r2SCAN+D4 gives MgZn4Se4Te (Imm2) a computed lowest direct band-gap energy E_dir of 1.668 eV.
DFT (PBEsol) predicts that a (100)-oriented surface of tetragonal Hg₃STe₂ (I4̄m2) (film thickness 6.7 Å) has an IP of 4.96 eV.
AM05 gives triclinic In₇GaAsSb₇ (P1) a computed gap between the highest occupied and lowest unoccupied levels of 0.000 eV.
r2SCAN meta-GGA predicts that a (110)-oriented surface of tetragonal intermetallic Zr₄TiZn (P4/mmm) (film thickness 8.7 Å) has a surface energy σ of 1.61 J m⁻².